[r2SCAN+SOC] LaThZn4 [Pmma, orthorhombic], 2:2 superlattice: near-Fermi-level density of states (DOS, window half-width ≈ 0.4 eV) = 0.846 states/eV per atom